First-principles data

| formula | space group | system | theory | remark | formation energy [eV] |
|---|---|---|---|---|---|
| wurtzite lithium bromide | - | neutral Br$_{i}$, 36-atom cell, Li-rich | PET-OMat-S (machine-learned potential) | - | 4.4 |
| GaAl$_{2}$PAs$_{2}$ | P3m1, #156 | neutral Va$_{As}$ (next to 4 Al), 24-atom cell, from the pure elements | DFT-PBEsol | doubtful | 3.7 |
| mercury(I) sulfate | P2/c, #13 | neutral Va$_{O}$ (site 1 of 2), 28-atom cell, from the pure elements | r2SCAN+D4 | doubtful: it includes the strain energy of another functional's geometry | 2.6 |
| BAl$_{3}$P$_{2}$As$_{2}$ | P3m1, #156 | neutral As$_{Al}$ (next to 4 As), 32-atom cell, from the pure elements | PBEsol+D3(BJ) | doubtful | 2.0 |